With harmonic transition-state theory on optB88-vdW//rev-vdW-DF2, we obtain for HCHO* → HCO* + H* on Ru(0001) precovered with 2.0 CH2CHCHCH2/nm² (simulation cell of 1.02 nm² in the surface plane) (remark: the same calculation in rev-vdW-DF2 missed its lab check on clean surfaces' barriers; any barrier to entering the layer is left out) a base-10 logarithm of the reaction probability per incident gas molecule at 300 °C, if not blocked by the layer of 0.0.